| Formula | Symmetry | System | Theory | Remark | Result |
|---|---|---|---|---|---|
| cubic CsRbSnBr6 | F-43m | - | PBEsol | - | birefringence (extraordinary less ordinary index) 0.000 |
| CaY2Se4 | Imma | (110) surface, 5.8 Å film | MS1 | - | electron affinity 2.93 eV |
| triclinic Au3Ge2 | P-1 | - | PBEsol | - | volume 18.4 Å³/atom |
| CsNa2Bi | P-3m1 | neutral Na vacancy (11-fold site), 32-atom cell | PBEsol | - | density of states within about 0.4 eV of the Fermi level 0.734 states/eV per atom |
| Mg6Pt2Ag | P-3m1 | - | SevenNet-0 (machine-learned potential) | - | elastic constant C44 11.60 GPa; Poisson's ratio (Hill average) 0.429; longitudinal speed of sound in a polycrystal 3.669 km/s; transverse speed of sound in a polycrystal 1.291 km/s; elastic Debye temperature 167.2 K |
| LaRh2NiGa4 | R-3m | (10-10) surface, 3.6 Å film | r2SCAN | - | mean distance to the nearest neighbour 2.449 Å; distance between the film's outermost nuclei 4.359 Å; shortest distance between two atoms 2.308 Å |
| InSbTe2 | - | ultrathin sheet | PBEsol | doubtful | density of states within about 0.4 eV of the Fermi level 0.311 states/eV per atom |
| monoclinic SrCuInS3(001) surface | P21/m | film 8.1 angstroms in thickness | PBEsol+U | - | ionization potential 5.10 eV |